Simulation summary

With HSE06, we obtain for tetragonal RuCaSr2O6 (I4/m, No. 87) a largest spin moment on one atom of 1.190 μB.
With PBEsol, we obtain for tetragonal CuC4N6 (P42/mnm, No. 136) (constrained to the MnC4N6 lattice) a net magnetic moment of 0.09 μB/atom.
Calculations on tetragonal ZnCa4O5 (I4, No. 79) (biaxially strained by +1.5% in the (001) plane) with HSE06 yield a theoretical smallest direct gap of 4.633 eV, an energy relative to the unstrained cell of 4.162 meV/atom and a mean in-plane stress, positive in tension of 3.510 GPa.
Calculations on triclinic C2H8ClNOSi (P-1, No. 2) with G0W0+BSE yield a binding energy of the lowest direct exciton of 2.559 eV, an energy of the lowest bright exciton of 5.458 eV and a refractive index at 589 nm with excitons of 1.599.